Computed values

| crystal | case | method | remark | result |
|---|---|---|---|---|
| CH<sub>2</sub>CH<sub>2</sub>I on the (111) surface of iridium precovered with 7.8 CO species per nm² | surface cell area 1.03 nm² | optB88-vdW//rev-vdW-DF2 | the same calculation in rev-vdW-DF2 missed its lab check on clean surfaces; the layer rearranges into a higher form than its reference, and a lower one may exist | E<sub>f</sub> [CH<sub>4</sub>(g)/HI(g)/H<sub>2</sub>(g) reference] 1.46 eV; ΔΔE_ads vs. clean surface (positive = weaker binding) 1.06 eV |
| amorphous InGaZnO4 | O atom (bonded to 2 In, 1 Ga and 1 Zn; 3.23 Å from the defect) at interstitial H (charge +1; as a hydroxyl; nearest metals Ga at 2.6 Å, In at 2.7 Å, In at 2.7 Å, Ga at 3.0 Å and Zn at 3.4 Å) | HSE06 on r²SCAN geometries | such values missed their lab check; a learned potential made the glass; includes a lasting rearrangement of the glass | nuclear quadrupole coupling constant C_Q of ¹⁷O -2.85 MHz |
| Cr-doped Σ19 (116)[1-10] symmetric tilt grain boundary in bcc Mo | solute coverage of one atom per 0.61 nm² | DFT-PBEsol | only its sign in r2SCAN was checked against measurements | Rice-Wang change in cleavage work per impurity atom (negative when embrittling), impurity at its minimum-energy site on either cleaved surface 0.77 eV |
| vacant O site near the boundary between non-crystalline HfO<sub>2</sub> and non-crystalline Al<sub>2</sub>O<sub>3</sub> | distance from interface 1 into the amorphous Al<sub>2</sub>O<sub>3</sub>: 5.0 Å | TASK | one site in one model; shallow levels aren't counted; includes a wider rearrangement of the stack; a lower state of another sort isn't counted; a lower structure may be missing | equilibrium trap charge state with E<sub>F</sub> at E<sub>v</sub> of a-HfO<sub>2</sub> 2 e; defect charge state with the Fermi level at the conduction band edge of amorphous HfO<sub>2</sub> 0.00 e |
| 6-atom Bi nanocluster on W(110) with O occupying threefold hollows in a (2×1) superstructure at 50% of a monolayer | most favorable adsorption geometry found, cluster unreacted with the surface | DFT-PBEsol | the same calculation in r2SCAN+rVV10 missed its lab check; a larger cell may hold a lower, longer shape; the flat form isn't level | energy cost of dividing into two surface-bound clusters with 4 and 2 atoms 0.02 eV |
| In-site-doped In<sub>2</sub>O<sub>3</sub> (Ia-3) with [Mn]/([Mn] + [In]) = 3.12% (9.5×10²⁰ cm⁻³) | periodically repeated neutral dopants, site with 6 O neighbors and point symmetry 2, r2SCAN lattice constants of the pristine host, no SOC | HSE06 on r²SCAN geometries | not checked against measurements; another form is close in energy, and other methods may prefer it | majority-spin VB edge shift (doped − undoped), lowest split level -0.066 eV; spectral weight w of the lowest-lying sublevel of the majority-spin valence-band edge 27 %; doping-induced energy shift of the second-lowest VBM sublevel, majority spin 0.063 eV; 2nd-lowest E<sub>v</sub> sublevel spectral weight (majority spin) 66 % |
| amorphous indium zinc oxide with an atomic In:Zn ratio of 1:2 | O atom (bonded to 2 In and 2 Zn; 3.81 Å from the defect) at interstitial H (charge +1; as a hydroxyl; nearest metals Zn at 2.4 Å, Zn at 2.5 Å, Zn at 2.5 Å, In at 2.6 Å and Zn at 2.6 Å) | LAK on r²SCAN geometries | such values missed their lab check; a learned potential made the glass | nuclear quadrupole coupling constant C_Q of ¹⁷O 1.79 MHz |
| α-cristobalite SiO<sub>2</sub>(101) surface with 2.4 OSi(CH3)3 and 2.4 OH groups per nm² | C atom (in a molecule with no bond to the surface; bonded to 2 H and 2 C) of intact adsorbed (3-aminopropyl)triethoxysilane, adsorbed at an areal density of 0.61/nm² | r²SCAN on r²SCAN+rVV10 geometries | one of several forms of this termination | ground-state Bader charge of C 0.05 e; q<sub>Bader</sub>(C) with the core hole (hole charge included) -1.09 e; change in adsorbate Bader electron population from the ground state to the core-hole state (overestimates electron transfer) 0.09 |